Simulation summary

Within hybrid DFT (HSE06), U₂FeSe₅ [#15] is found to have a calculated band gap E_g of 1.17 eV. Within DFT (r2SCAN), ZnAuPd₂ [#225] is found to have an absorption cross section per unit volume of a small sphere in water from 400 to 700 nm of 21 μm²/μm³ and an absorption cross section per unit volume of a small sphere in water from 700 to 1350 nm of 5.0 μm²/μm³. NpMnLi₂Cl₈ [#10] was studied in r2SCAN+U+rVV10 shifted to the HSE06 gap, where its n(0) equals 1.84, its high-frequency dielectric constant equals 3.38, its real part of the complex refractive index at 589 nm equals 1.89, its long-wavelength birefringence equals 0.057, its birefringence (λ = 589 nm) equals 0.063 and its direct absorption edge (α = 1 μm⁻¹) equals 3.34 eV. Fe₆DyGe₆ [#63] was studied in DFT (r2SCAN), where its Dy 5d PDOS at E_F (states/eV/Dy atom) equals 0.43, its Fe 3d PDOS at E_F (states/eV/Fe atom) equals 0.47, its Ge 4s PDOS at E_F (states/eV/Ge atom) equals 0.033 and its Ge 4p PDOS at E_F (states/eV/Ge atom) equals 0.15. C₁₄H₆AgN₇O₃ [#8] was studied in r2SCAN+rVV10, where its principal component of the electric field gradient at the silver site equals -5.82 ×10²¹ V/m² and its EFG asymmetry parameter η at the Ag site equals 0.46. Within r2SCAN+rVV10, K2Cr2GeSe6 [C2/m] is found to have a T_N of 29 K, a MFA critical temperature T_c of 115 K, a paramagnetic Curie–Weiss temperature of -1.9 K, a magnon bandwidth of 40 meV and a spin-wave velocity v_sw (maximum) of 6.0 km/s. Within r2SCAN+rVV10 shifted to the HSE06 gap, K2CeHgS4 [P2/m] is found to have a n(0) of 2.43, a high-frequency dielectric constant of 5.90, a real part of the complex refractive index at 589 nm of 2.58, a long-wavelength birefringence of 0.304, a birefringence (λ = 589 nm) of 0.320 and a direct absorption edge (α = 1 μm⁻¹) of 1.71 eV. Within DFT (r2SCAN), PtPdCa₄ [#123] is found to have a visible light transmittance of a 10 nm film of 42 %, a width of the energy range where the principal components of Re ε differ in sign of 0.00 eV and an average interband dielectric loss factor ε″ over the 800–2500 nm band of 29. Within DFT (r2SCAN), NbSc₂Ge₂ [#127] is found to have a mean Sc Bader volume of 11.5 Å3, a mean Nb Bader volume of 22.8 Å3 and a mean Ge Bader volume of 24.2 Å3. CuK₂P [#63] was studied in r2SCAN+rVV10, where its principal component of the electric field gradient at the potassium site equals -1.33 ×10²¹ V/m², its EFG asymmetry parameter η at the K site equals 0.18, its magnitude of e²qQ/h at the K site equals 1.93 MHz, its highest K NQR frequency equals 0.971 MHz, its principal component of the electric field gradient at the copper site equals -10.1 ×10²¹ V/m² and its EFG asymmetry parameter η at the Cu site equals 0.04. Ru₃Co₃Ta₂ [#47] was studied in DFT (r2SCAN) (remark: metallic, and in good metals electrons carry most of the heat), where its bulk modulus divided by modulus of rigidity equals 1.88, its longitudinal acoustic velocity equals 5.49 km/s, its shear wave velocity equals 3.06 km/s, its average acoustic velocity equals 3.41 km/s, its T_Debye equals 426 K and its minimum lattice contribution to the thermal conductivity equals 1.1 W/(m K). Zn₃Cu₃Mg [#176] was studied in DFT (r2SCAN), where its Cu 3d PDOS at E_F (states/eV/Cu atom) equals 0.075 and its Zn 3d PDOS at E_F (states/eV/Zn atom) equals 0.007.